Simulation summary

compound & space group & functional & electrons per atom (filled shells, V 3d) & band centre from the Fermi level (filled shells, V 3d) [eV] & electrons per atom (filled shells, Co 3d) & band centre from the Fermi level (filled shells, Co 3d) [eV] & electrons per atom (filled shells, Ir 5d) & band centre from the Fermi level (filled shells, Ir 5d) [eV] \\
\hline
VCoIrZn & F-43m, No. 216 & r²SCAN & 4.0 & -2.65 & 7.8 & -2.41 & 8.2 & -3.57 \\